Calculated properties

diamond cubic silicon [Fd-3m], interstitial Cl neighboring a substitutional As dopant (Cl(i)–As(Si)), most favourable atomic arrangement for each defect charge
functional: HSE06
remark: the pair may not be bound; it may have changed its form
transition level above the valence band top at -2% biaxial strain in the (001) plane in the most favourable orientation (+2/0): 0.318 eV

OH-terminated amorphous HfO2 (6.7 OH nm⁻²), Mo atom (bonded to 6 F, and to O of the surface) of intact adsorbed MoF6, 0.84 nm⁻² coverage
functional: PBEsol ΔSCF on r²SCAN+rVV10 geometries
remark: its lab check passed, but had no case like this; one small patch, and a learned potential made the glass; partly dissociated, with a bond stretched by over 18%; its calibration, in a metal, may not carry over; a bond of the surface opens; less sure, as electrons probably drifted into a level that the hole pulls down; functionals disagree widely; less sure for a transition metal in a compound
core-level Mo 3d5/2 binding energy (from the vacuum level of the adsorbate-free surface, calibrated to one measured line): 238.29 eV